formula & space group & method & shear elastic modulus [GPa] & Young's modulus (Y) [GPa] \\
\hline
Li4Ir3F & P63/mmc & r2SCAN+rVV10 & 69 & 178 \\